r²SCAN predicts that Ce-doped polar orthorhombic (Pca2_1) HfO2 with Ce on 12.5% of cation sites, the dopants filling adjacent cation planes normal to the polar phase's c axis in turn (mechanically free, Hf28Ce4O64 cell, homogeneous polarization reversal along the pathway through the tetragonal polymorph) (remark: the same calculation in r2SCAN+rVV10 missed its lab check; real films switch at far lower fields) has an intrinsic coercive field from the maximum slope of the switching path, forward of 13.1 MV/cm and an intrinsic E_c from the steepest slope of the path (backward) of 13.1 MV/cm.
optB88-vdW//rev-vdW-DF2 predicts that the reaction C2H5* → CH3* + CH2* on Mo(321) (remark: not checked against measurements) has a reaction energy E_rxn, non-interacting separate adsorbates of -0.18 eV.
r²SCAN gives a Zn atom (bonded to 3 O; to 4 O without the defect; 3.58 Å from the defect) at an O vacancy holding one H (charge -1; as H on metal; the missing O was bonded to 2 In and 1 Zn; nearest metals In at 1.9 Å, In at 2.0 Å, In at 2.6 Å, Ga at 3.2 Å and Ga at 3.3 Å) in amorphous InGaZnO4 generated with a cooling rate of 270 K/ps (remark: such values missed their lab check; a learned potential made the glass; metals trap two of the electrons, and in HSE06 such forms are almost never as stable as charge +1; includes a lasting rearrangement of the glass) a nuclear quadrupole coupling constant C_Q of ⁶⁷Zn of 49.9 MHz and an electric-field-gradient (EFG) asymmetry η of 0.63.
LDA predicts that the perovskite modification of CaZrO3 (coherently strained (111) film, biaxial ε_∥ = 0%, P21/c symmetry, referred to pseudocubic axes with c ≥ b ≥ a) (remark: the same calculation in PBEsol on the r2SCAN+rVV10 structure missed its lab check) has an optical dielectric constant along the a axis of 4.62, a b-axis optical permittivity of 4.72 and a high-frequency dielectric constant along c of 4.72.
optB88-vdW//rev-vdW-DF2 predicts that Ta(HN(CH3)2)(N(CH3)2)2N adsorbed on N-terminated ε-TaN(10-11) (remark: the same calculation in rev-vdW-DF2 missed its lab check) has a formation energy w.r.t. Ta(s) + CH4(g) + NH3(g) + H2(g) of -0.13 eV.
transition-state theory on r²SCAN+rVV10 predicts that the etch step (*Ge)GeF3 + HCl(g) → *GeH + GeClF3(g) (HCl breaking the last Ge-Ge back bond; once the site has reacted with 2 HF) on (100) germanium with a 2×1 dimer reconstruction and every dimer atom singly H-terminated (simulation box with 1.28 nm² in-plane area) (remark: this method missed its lab check on barriers; other bonds change too) has a decadic logarithm of the barrier-crossing frequency per vacant site in s⁻¹ from the gas at 1 Torr and 25 °C of -19.8, a decadic logarithm of the barrier-crossing frequency per vacant site in s⁻¹ from the gas at 1 Torr and 250 °C of -10.2, a decadic logarithm of the barrier-crossing frequency per vacant site in s⁻¹ from the gas at 1 Torr and 600 °C of -4.9, a log10(k/s⁻¹) for barrier crossing from the adsorbed state at 25 °C of -14.9, a log10(k/s⁻¹) for barrier crossing from the adsorbed state at 250 °C of -3.5 and a log10(k/s⁻¹) for barrier crossing from the adsorbed state at 600 °C of 2.6.
ωB97M-V//ωB97X-D3(BJ) gives SiHFClBr⁻(g) → SiHFCl(g) + Br⁻(g) (remark: not checked against measurements) an energy change on dissociation at 0 K of 1.33 eV.
r²SCAN-D4//PBE0-D3(BJ) gives the gas-phase reaction GaCl2(OMe) → GaCl(OMe) + Cl (remark: not checked against measurements) an enthalpy of bond dissociation at 298 K of 402.8 kJ/mol.
HSE06-D3(BJ)//r²SCAN+rVV10 gives the etch step (*C)3SiH + HF(g) + H2O(g) → (*C)3SiF + H2(g) + H2O(g) (HF replacing H, with H2O as the proton's relay) on H/4H-SiC(0001) at a coverage of one H on every surface Si site (simulation box with 0.98 nm² in-plane area) (remark: on the hexagonally stacked one of this polytype's two terraces) a calculated HOMO–LUMO gap of the thin slab before the step, including surface states of 3.44 eV, a highest occupied orbital energy of the initial slab on the absolute vacuum scale of -6.51 eV, an energy of the lowest unoccupied state of the initial slab, referenced to vacuum of -3.07 eV, a calculated thin-slab energy gap at the reaction saddle point, taking surface states into account of 3.40 eV, a calculated E_LUMO − E_HOMO of the reacted thin slab (surface states counted, any gas product removed) of 3.42 eV and a highest occupied energy level of the slab relative to vacuum after the reaction step and removal of any gaseous product of -6.71 eV.
rev-vdW-DF2 predicts that subsurface carbon occupying an interstitial position in Rh(110) (1.6 carbon atoms per nm², in the most stable of the sites lying 2.15 to 4.3 Å under the surface) has a maximal displacement magnitude among host atoms of 0.15 Å and a host strain energy E_strain of 0.65 eV.
BEEF-vdW on rev-vdW-DF2 geometries predicts that an ordered monolayer of the thiol C12H26S (R-SH → RS* + H*, R = dodecyl, H* on a surface anion) on clean monoclinic WO3(001) (remark: this kind of calculation missed its lab check; at one density or more, protons moved, so the layer isn't quite the equation's product) has a surface density that minimises the energy per molecule, of the two values 1.84 and 3.69 of 3.69 molecules/nm².
optB88-vdW//rev-vdW-DF2 gives C2H4* on Ir(111) (remark: the same calculation in rev-vdW-DF2 missed its lab check on binding energies) a harmonic ΔG_ads at 200 °C, 10 Pa of -0.10 eV, a harmonic ΔG_ads at 300 °C, 10 Pa of 0.15 eV and a harmonic ΔG_ads at 400 °C, 10 Pa of 0.40 eV.
r²SCAN predicts that V_O containing one H in amorphous In_1Ga_1Zn_2O_x (total charge -1, r(H–Ga) = 1.69 Å, r(H–Zn) = 1.72 Å, r(H···O) = 2.44 Å to the nearest O) (remark: a learned potential made the glass; this method's wavenumbers just missed their lab check) has a highest H vibrational frequency in the harmonic approximation of 1592 cm⁻¹ and a Bader charge of H of -0.46 e.
r²SCAN predicts that a free-standing 1.12 nm thick (101) film of CuAl2 [I4/mcm] (18 atomic planes, Al termination top and bottom, bulk-truncated d_12(Al–Cu) = 0.34 Å, 300 K, I ∥ [010]) (remark: not checked against measurements; partly reconstructed from the ideal cut) has a G_ball/W of 8.72 G₀/nm, a ballistic conductance per unit cross-sectional area of 0.602 ×10¹⁵ S/m², a ballistic conductance per unit area relative to bulk of 0.648 and an electrical conductivity normalized to the bulk value for the same constant relaxation time of 0.425.
r²SCAN predicts that an O atom (bonded to 2 In and 1 Ga; 3.56 Å from the defect) at an O vacancy (charge +2; the missing O was bonded to 2 In and 1 Ga; nearest metals Ga at 2.2 Å, In at 2.5 Å, In at 2.6 Å, Ga at 3.1 Å and In at 3.4 Å) in amorphous indium gallium zinc oxide with an atomic ratio of In:Ga:Zn = 1:4:1 (remark: such values missed their lab check; a learned potential made the glass) has a ¹⁷O quadrupole coupling constant (C_Q) of 4.92 MHz and an electric-field-gradient (EFG) asymmetry η of 0.84.
rev-vdW-DF2 gives AlMe2Cl adsorbed on the bare Cu(100) surface (molecular adsorption, coverage 0.99 nm⁻²) (remark: the same calculation in r2SCAN+rVV10 missed its lab check) an E_ads (vs. ½ [AlMe2Cl]2) of -0.51 eV.
r²SCAN+rVV10 predicts that a Cl atom (in Cl4MoO; bonded to Mo; one of 3 alike) of reacted MoOCl4 (split into Cl3MoO (on O) and Cl (on Hf)) on amorphous HfO2 with 6.7 OH groups/nm² (coverage = 0.84/nm2) (remark: one small patch, and a learned potential made the glass; other products may be lower) has a Cl–Mo bond length of 2.29 Å and a height above the topmost non-hydrogen atom of the adsorbate-free surface of 3.8 Å.
r²SCAN gives a Zn atom (bonded to 5 O; 3.90 Å from the defect) at an O vacancy (charge 0; the missing O was bonded to 1 In and 3 Zn; nearest metals Zn at 1.6 Å, Zn at 1.8 Å, In at 1.9 Å, Zn at 3.1 Å and Zn at 3.2 Å) in amorphous oxide of In and Zn in the atomic ratio 1:3 (remark: such values missed their lab check; a learned potential made the glass; it may ionize in a larger cell) a nuclear quadrupole coupling constant C_Q of ⁶⁷Zn of -16.6 MHz and an electric-field-gradient (EFG) asymmetry η of 0.32.
a collision-limit estimate on ωB97M-V//PBE0-D3(BJ) predicts that the gas-phase reaction SnMe2(OH)2 → SnMe2(OH) + OH (remark: not checked against measurements) has a common logarithm of an upper bound on the high-pressure-limit rate constant in s⁻¹ at 200 °C of -25.5, a common logarithm of an upper bound on the high-pressure-limit rate constant in s⁻¹ at 300 °C of -17.9 and a common logarithm of an upper bound on the high-pressure-limit rate constant in s⁻¹ at 400 °C of -12.6.
RPBE ΔSCF on r²SCAN+rVV10 geometries predicts that an N atom (in C2H6N; bonded to 2 C, and to 2 Ru of the surface; one of 2 alike) of the adsorbed product of the step Ti(NMe2)3* → Ti(NMe2)2* + NMe2* (earlier: Ti(NMe2)4 dissociates at its bond to NMe2) on bare Ru(0001) (coverage 0.99 per nm²) (remark: its lab check passed, but had no case like this; the product may have lower forms) has a N 1s core-electron binding energy (CEBE) from E_F on a scale anchored to one measured line of 398.55 eV.
r²SCAN predicts that an In atom (bonded to 6 O at 2.09 to 2.53 Å) in amorphous In-Ga-Zn oxide (In:Ga:Zn = 2:1:1) (defect-free, quenched sample 6) (remark: such values missed their lab check, which had only other elements; a learned potential made the glass; the sign means little, as η is near 1) has a ¹¹⁵In quadrupolar coupling constant C_Q of -221 MHz and an electric-field-gradient (EFG) asymmetry η of 0.99.
r²SCAN + Landauer transport predicts that the Σ5 (210) symmetric tilt grain boundary about the [001] axis in L12 Al3Sc, with Mo substituting for Al (solute concentration per unit boundary area: 2.68 nm⁻²) (remark: this method missed its lab check on pure metals' clean boundaries; may not be converged) has a RA_doped − RA_clean of 1.23 fΩ m², a RA of 2.76 fΩ m², a 1 − T̄ (T̄ = mean electron transmission probability) of 61.4 % and a G/A (Landauer) of 0.2222 ×10¹⁵ S/m².
GGA-PBEsol predicts that Zr-doped rocksalt Al0.75Sc0.25N with Zr on 12.5% of cation sites and charge-compensating cation vacancies on 4.17% (relaxed lattice parameters and positions (zero stress), one Al28Sc12Zr6N48 SQS, no configurational averaging) (remark: not checked against measurements) has an a of 4.260 Å.
PBE0-D3(BJ)//ωB97X-D3(BJ) gives CH2⁻ formation from gaseous CH2SiH3 by electron-induced ion-pair dissociation, leaving SiH3⁺ (parent molecule: silylmethyl radical) (remark: not checked against measurements) a thermochemical reaction threshold ΔE(0 K) of 11.76 eV.
ωB97X-D3(BJ) predicts that gaseous Si(tBu)F3⁻ (doublet, anion of: (tert-butyl)trifluorosilane) (remark: the ion is at best metastable) has a center–ligand internuclear distance R(Si–C) of 1.936 Å, a minimum center–ligand bond length r(Si–F) of 1.655 Å, a maximum centre-to-ligand Si–F distance of 1.709 Å, a narrowest C–Si–F angle of 97 °, a largest carbon–silicon–fluorine bond angle of 104 ° and a minimum F-Si-F angle of 93 °.
r²SCAN on HSE06 geometries predicts that Ru at the Zn position in ZnO (charge +1, spin 5/2, about C3v symmetry, nucleus: Ru with 4 O at 2.04 to 2.05 Å, part of the defect and with the most spin) (remark: not checked against measurements) has an e²Qq/h for ¹⁰¹Ru of 15.1 MHz.
PBE0-D3(BJ) gives gaseous ScCl3(NH3) a coordination bond length Sc-Cl, central atom to ligand of 2.299 Å, a coordination bond length Sc-N, central atom to ligand of 2.253 Å, an intrinsic atomic orbital charge on the central Sc of 1.25 e and an atoms-in-molecules (AIM) charge of the central Sc atom of 2.00 e.
r²SCAN+rVV10 with HSE06 band edges gives Na at the In position in InAs (remark: spin-orbit coupling matters here, and is left out; may be too deep; only probably shallow; this method missed its lab check) an acceptor ionization energy (0/1−) of 0.13 eV and a charge-state transition level (0/1−) under the CBM of 0.29 eV.
B2GP-PLYP-D3(BJ)//ωB97X-D3(BJ) predicts that the gas-phase dissociative ionization e⁻ + NiCp → Ni⁺ + Cp + 2 e⁻ (remark: not checked against measurements) has a thermochemical reaction threshold ΔE(0 K) of 10.54 eV.
ωB97M-V//ωB97X-D3(BJ) gives gaseous MnCl (name: manganese monochloride) an E(cation, optimized) − E(cation, neutral geometry) of -0.15 eV and an energy change on structural relaxation of the anion after vertical electron attachment of -0.06 eV.
r²SCAN+rVV10 predicts that the reaction O-H* + Hf(OtBu)4 → O-Hf(OtBu)3* + tBuOH (first ligand exchange) on OH-terminated α-Al2O3(0001) with a bridging-OH coverage of 15.3 per nm² (slab model with a 1.37 nm² lateral cell) (remark: not checked against measurements) has an adsorption energy of the reactant before it reacts (negative values mean binding) of -1.79 eV, an E(separated products) − E(separated reactants) of -1.48 eV, an E(separated products, best site found) − E(separated reactants) of -1.93 eV, an energy change from separated reactants to products still adsorbed on the surface of -2.00 eV and a desorption energy of the gas-phase product of 0.53 eV.
r²SCAN with HSE06 band edges predicts that Zr on Al's site in GaAl7N8 [Cm] (an ordered alloy, on the 4b site with 4 N neighbours at a mean 1.89 Å, with the pure elements as reservoirs) (remark: not checked against measurements) has a defect formation energy at mid-gap of 0.79 eV and a ground-state defect charge for E_F − E_V = E_g/2 of 1 e.